adsorbate-free Mo(110), Nb atom (in Cl2Nb; bonded to 2 Cl, and to 4 Mo of the surface) of reacted NbCl5 (split into Cl2Nb (on Mo) and 3 × Cl (on Mo)), surface concentration Γ = 0.89 nm⁻² | r2SCAN ΔSCF on r2SCAN+rVV10 geometries (remark: not checked against measurements; other products may be lower; less sure for a transition metal in a compound) | work-function-corrected Nb 3d5/2 binding energy shift vs. Nb with 5 bonded Cl neighbours in NbCl5 vapour (Φ of the adsorbate-free surface added): -6.67 eV | initial-state Nb 3d5/2 binding energy shift (vs. Nb bound to 5 Cl in gaseous NbCl5, work function of the adsorbate-free surface added): -3.34 eV | final-state (FS) term of the Nb 3d5/2 CLS (ref. Nb bound to 5 Cl in NbCl5 gas, adsorbate-free surface WF added): -3.33 eV